Computed values

r2SCAN meta-GGA predicts that CmPt2 (3 1 1) (Fd-3m, #227) (terminated by half a plane of Pt, with Cm beneath) has a workfunction of 3.82 eV.